First-principles data

Compound & Space group & Functional & Result & observed \\
\hline
Re$_{3}$B & R-3c & DFT (r2SCAN) & crystal density 18.44 g/cc; E$_{hull}$ (compound itself excluded from the hull) 236 meV atom⁻¹; cohesive energy of the solid 7.19 eV per atom; DOS at E$_{F}$ 0.56 per eV per atom & Re3B (Cmcm): density = 19.4 g/cm³ \\
ZnCo$_{2}$Ge & Fm-3m & DFT (r2SCAN) & compression modulus 187 GPa & - \\
NbGdSiN$_{4}$ & Cc & r²SCAN+rVV10 & volume per atom 15 Å3/atom & - \\
boron nitride & P6$_{3}$/mmc & G0W0@r²SCAN & computed lowest direct G₀W₀ quasiparticle gap including SOC 6.42 eV; computed direct QP gap minus fundamental QP gap (G_0W_0, SOC included) 0.70 eV & - \\